When the Ta-Nb-Ru compound TaNbRu (Fmmm, orthorhombic) is calculated with r²SCAN, the cell volume per atom is 17 Å³ per atom. When stannite Cu2CdGeSe4 (I-42m) (+1.6% uniaxial strain along [100]) is calculated with r²SCAN+D3(BJ)-ATM, the cell volume per atom is 23 Å³ per atom.